DFT results

We ran r2SCAN on a free-standing 1.82 nm thick (111) film of Mo in Im-3m (20 atomic layers) and found that its Fermi-level DOS per atom is 0.515 states/(eV atom).